compound	space group	theory	remark	total energy with respect to the P63/mmc structure [meV atom⁻¹]
Ga1 N1 Ti2	R3m	WC	doubtful: it includes the strain energy of another functional's geometry	28.35
Hf2 N2 Se1	P-3m1	LDA	-	16.05
NbAuAl	I4mm	HSE	doubtful: it includes the strain energy of another functional's geometry	-19.08
As1 Zr1	R3m	SevenNet-0 (machine-learned potential)	-	37.55
Ba1 O1	F-43m	LDA	-	107.9
w-BN	-	HSE	doubtful: it includes the strain energy of another functional's geometry	48.90
L12 Ti3Al	Pm-3m	MEAM (force field)	-	43.12
Hf2 N2 S1	Immm	GGA-PBEsol	-	71.64